Calculations on Sr2La2MgMnO8 [C2/m] with r2SCAN+U yield a me* (DOS) of 2.7 m_e, an effective density of states for electrons at T = 300 K of 1.1e+20 cm^-3, a ΔE to next CB (same spin) of 0.11 eV, a hole eff. mass of 2.8 m_e, a density-of-states mass md* for holes of 4.0 m_e and a Nv at 300 K of 2e+20 cm^-3.

With r2SCAN, we obtain for the Sr-Pd-Sn compound Sr2Pd3Sn [R-3m, no. 166] a bulk modulus B of 78 GPa.

Calculations on the thallium lead zinc fluoride Tl2PbZnF6 [R-3, no. 148] with r2SCAN yield a volume of 17.1 Å³ per atom.

With r2SCAN, we obtain for the iron scandium sulfide FeSc2S4 [Fd-3m, no. 227] a shortest Fe–S bond length of 2.35 Å and a shortest Sc–S bond length of 2.58 Å.

Calculations on Ti6SiSb2 [P-62m, no. 189] with r2SCAN yield a single-crystal elastic constant C11 of 220 GPa, a single-crystal elastic constant C12 of 104 GPa, a single-crystal elastic constant C13 of 77.9 GPa, a single-crystal elastic constant C33 of 193 GPa and a single-crystal elastic constant C44 of 72.9 GPa.

Calculations on the Y-Rh-Ir compound Y5Rh4Ir [P4/mmm, no. 123] with r2SCAN yield a CIELAB lightness L* of 73, a CIE 1976 a* coordinate of 6, a colour coordinate b* of 18 and a C* of 19.

With r2SCAN+U, we obtain for Mn2Cs3Cl2F5 [I4/mmm, no. 139] a magnetic moment of 0.00 μ_B/atom.

Calculations on the Ba-In-Sn compound Ba3In4Sn7 [C2/m, no. 12] with r2SCAN yield an electronic density of states at the Fermi level N(EF) of 0.36 per eV per atom.

Calculations on the Ni-Pt-Zn compound Ni5Pt6Zn [Immm, no. 71] with r2SCAN yield a partial DOS of Ni 3d states at EF per eV and Ni atom of 1.11, a partial DOS of Pt 5d states at EF per eV and Pt atom of 0.49 and a partial DOS of Zn 3d states at EF per eV and Zn atom of 0.013.

Calculations on MgFe3O13P3 [P21/m, no. 11] with r2SCAN+U yield a formation energy from the elements of -2.29 eV per atom.

Calculations on rhombohedral Nb2PbO6 [R3m, no. 160] with r2SCAN yield an energy separation between the two highest valence bands of 0.20 eV.

Calculations on the La-Pd-In compound La5PdIn2 [Pbam, no. 55] with r2SCAN yield an electronic density of states at the Fermi level N(EF) of 0.94 per eV per atom.

With r2SCAN+rVV10, we obtain for the palladium bismuth antimonide PdBiSb [P4/nmm, no. 129] a hyperbolic spectral bandwidth Δ(ħω) of 0.00 eV and an average interband ε₂ between 800 and 2500 nm of 64.

With r2SCAN, we obtain for the thallium cobalt tantalum sulfide TlCoTaS3 [P21/m, no. 11] a calculated E_gap with SO coupling of 0.00 eV.

Calculations on TaNi5 [Cmmm] with r2SCAN yield a calculated band gap of 0.00 eV.

With r2SCAN+rVV10, we obtain for the rubidium mercury plutonium telluride RbHgPuTe3 [P21/m, no. 11] a size of the spin moment per plutonium atom with spin-orbit interaction included of 4.76 μ_B and a total ms (with SOC) of 4.86 μB per formula unit.

Calculations on the cobalt palladium oxide Co2Pd2O7 [Fd-3m, no. 227] with r2SCAN+U yield a 3d orbital population per Co atom (occupied states) of 7.1, a normalized first moment of the occupied Co 3d projected density of states about EF of -3.05 eV, a 4d orbital population per Pd atom (occupied states) of 7.8, a normalized first moment of the occupied Pd 4d projected density of states about EF of -4.06 eV, a 2p orbital population per O atom (occupied states) of 4.8 and a normalized first moment of the occupied O 2p projected density of states about EF of -3.39 eV.

Calculations on the strontium manganese nitride Sr3MnN3 [P63/m, no. 176] with HSE06 yield a calculated band gap of 0.00 eV.

With HSE06, we obtain for MnAlCm3S7 [P63, no. 173] a calculated band gap of 2.88 eV.

Calculations on In4CdP4S [R3m, no. 160] with r2SCAN+rVV10 yield an effective mass of electrons of 0.10 m_e.

Calculations on the Ni-Ga compound Ni3Ga [P63/mmc, no. 194] with r2SCAN yield a d ln M/d ln V of 1.99 and a bulk modulus of elasticity of 200 GPa.

With r2SCAN+rVV10, we obtain for K3OCl [Pnma, no. 62] a bulk modulus B of 25 GPa.

Calculations on CsRuP2O8 [P-3, no. 147] with r2SCAN yield a magnitude of the Ru quadrupole coupling constant of 13.4 MHz, a highest Ru NQR frequency of 3.82 MHz, a Vzz at the P nucleus of -5.02 ×10²¹ V/m² and a P-site field-gradient asymmetry parameter of 0.01.

Calculations on the La-Pt-Zn-Ga compound LaPtZnGa2 [Imm2, no. 44] with r2SCAN yield a hyperbolic spectral bandwidth Δ(ħω) of 0.00 eV and an average interband ε₂ between 800 and 2500 nm of 37.

With r2SCAN, we obtain for CsCl-type AuMg a volume-normalized absorption cross section of a small nanosphere in water (400–700 nm) of 6.8 μm²/μm³ and a volume-normalized absorption cross section of a small nanosphere in water (700–1350 nm) of 2.3 μm²/μm³.

With r2SCAN+rVV10 shifted to the HSE06 gap, we obtain for the cesium rubidium potassium bromide Cs2RbKBr4 [P2/m, no. 10] a threshold energy for direct absorption of 1 per micrometer of 5.55 eV, a calculated absorption onset relative to the band gap of 0.02 eV, a threshold energy for direct absorption of 10 per micrometer of 6.29 eV, an α_dir(589 nm) of 0.00 per μm and a limiting efficiency of a 0.5-micrometre-thick solar cell based on the direct absorption spectrum of 0.0 %.

Calculations on the sodium cerium tin selenide Na2CeSnSe4 [P2/m, no. 10] with r2SCAN+rVV10 yield a Vzz at the Sn nucleus of 0.94 ×10²¹ V/m² and a Sn-site field-gradient asymmetry parameter of 0.97.

Calculations on Hf2GaAl [Amm2] with r2SCAN yield a bulk modulus B of 128 GPa.

With r2SCAN+rVV10, we obtain for LiBaPmSe3 [P21/m] an avg. Bader charge (Li) of 0.87 e, an avg. Bader charge (Ba) of 1.47 e, an avg. Bader charge (Pm) of 1.87 e and an avg. Bader charge (Se) of -1.40 e.

With r2SCAN, we obtain for the 119Sn Mössbauer spectrum of Ca2AgSn2 [C2/m] a ⟨δ⟩ relative to CaSnO3 or SnO2 of 1.92 mm/s.

With r2SCAN+rVV10, we obtain for BiGd3O4Br4 [Amm2, no. 38] a volume of 20.5 Å³ per atom.

Calculations on the Y-Ag compound Y5Ag [C2/m, no. 12] with r2SCAN yield a worst-axis ρ0λ of 38.8 ×10⁻¹⁶ Ω m² and a transport spin polarization of -1 %.